Crystal  Space group  Case  Functional  Remark  Result
Cd2 Mg2 S3 Se1  #160  temperature: 300  Boltzmann equation in PET-MAD, on a structure that the potential relaxed and DFT didn't  -  mean lattice thermal conductivity at 300 K by the Boltzmann equation in a learned potential 6.95 W/(m K); lattice thermal conductivity in its best direction at 300 K by the Boltzmann equation in a learned potential 8.63 W/(m K); lattice thermal conductivity in its worst direction at 300 K by the Boltzmann equation in a learned potential 3.59 W/(m K); ratio of the best direction's lattice thermal conductivity to the worst's at 300 K by the Boltzmann equation in a learned potential 2.40; mean lattice thermal conductivity with one isotope of each element at 300 K by the Boltzmann equation in a learned potential 7.14 W/(m K); mean width of the phonons, as a share of their frequency, at 300 K by the Boltzmann equation in a learned potential 1.41 %
Ag1 O2 Y1  #166  -  r²SCANh  -  calculated band gap 3.64 eV
Au3 Pt1 Sc4  #229  -  revTPSS  -  energy of formation -0.86 eV per atom
Mg2HgZnTe4  I-4  bands: hse06, direction: fastest, kelvin: 300, field: 100, length: 50, alpha: 0.95, height: 0.79  ensemble Monte Carlo (on r²SCAN's valleys corrected by HSE06, with an input set by hand)  with an input chosen by hand  maximum drift velocity of electrons 1.39 10⁷ cm/s; field at which electrons reach 90% of their maximum velocity 22 kV/cm; field at the electrons' peak velocity 29 kV/cm; fall of the electrons' velocity between the field of its maximum and twice that field 28 %; drift velocity of electrons at 100 kV/cm 0.77 10⁷ cm/s; mean energy of electrons at 100 kV/cm 0.774 eV
Be4 Hg1 Te5  #119  temperature: 300  Boltzmann equation in PET-MAD, on a structure that the potential relaxed and DFT didn't  -  share of the lattice thermal conductivity that is tunnelling between modes at 300 K by the Boltzmann equation in a learned potential 1.72 %; share of the heat-carrying phonons' scattering that is by four-phonon collisions at 300 K by the Boltzmann equation in a learned potential 9.6 %; free path beyond which half of the heat is carried at 300 K by the Boltzmann equation in a learned potential 35.8 nm; lattice thermal conductivity along a at 300 K by the Boltzmann equation in a learned potential 7.71 W/(m K); lattice thermal conductivity along b at 300 K by the Boltzmann equation in a learned potential 7.71 W/(m K); lattice thermal conductivity along c at 300 K by the Boltzmann equation in a learned potential 2.50 W/(m K)
B4 O12 Si3  #1  -  r²SCAN+rVV10  -  net moment 0.00 μB per atom
K3Na(TeO3)2  P-3  -  HSE06  -  calculated least direct gap 4.71 eV
Ba3(AsO4)2  R-3m  temperature: 900, bands: hse06, carriers: electrons, doping: 19  perturbation theory (r²SCAN)  -  electronic permittivity, as AMSET was given it 3.3
Ca3 Si5 Sr2  #63  -  r2SCAN  -  ratio of the second-greatest to the greatest of the three principal plasma energies 0.71; share of sunlight that a flat surface absorbs 63 %; transmittance of daylight through a film 10 nm thick 34 %; plasmonic quality −ε1/ε2 at 250 nm 0.33; reflectance at 250 nm 46 %; contrast of the reflectance between polarisations at 250 nm 13 points
Cs1 Cu2 Se2  #139  -  r2SCAN  -  shear modulus 19 GPa; Young's modulus 49 GPa
Sb1 Sc2  #129  -  r2SCAN  -  calculated band gap 0.00 eV
Ag1 Al3 Na1 Si1  #129  -  r2SCAN  -  energy of formation -0.07 eV per atom
B4 Np1 O16 Ta3  #21  -  r2SCAN  -  bulk modulus 280 GPa
Au1 O2 Rb1  #47  temperature: 300  r2SCAN  -  lattice thermal conductivity along c at 300 K by the Boltzmann equation in r2SCAN 28.22 W/(m K)
Ni2Al5Te2  P-3m1  -  r²SCAN+rVV10  -  net moment 0.00 μB per atom
Y2B5  P21/c  (11-1) surface  r2SCAN  -  work function 3.10 eV
Ir1 Ni1 O4  #65  -  r2SCAN  -  volume 10.2 Å³ per atom
NiSiP  P213  -  r2SCAN  -  net moment 0.00 μB per atom
In4 Sn3  #166  -  r²SCAN, from the Fermi surface  -  mean plasma frequency 8.38 eV
Hf3 O1 Zr1  #8  -  r2SCAN  -  ratio of the second-greatest to the greatest of the three principal plasma energies 0.86; share of sunlight that a flat surface absorbs 44 %; transmittance of daylight through a film 10 nm thick 21 %; plasmonic quality −ε1/ε2 at 633 nm 0.00; reflectance at 633 nm 52 %; contrast of the reflectance between polarisations at 633 nm 6 points
C1 Ca1 Lu3 O3  #47  -  r2SCAN  -  volume 13.6 Å³ per atom
Ta10Co10AlGe9  P-4  -  r2SCAN  -  bulk modulus 203 GPa
La2 N2 O4 Ti1 Zr1  #4  -  r2SCAN  -  net moment 0.00 μB per atom
Ba1 Ga2 Mg2 N4  #8  -  HSE06  -  energy of formation -0.66 eV per atom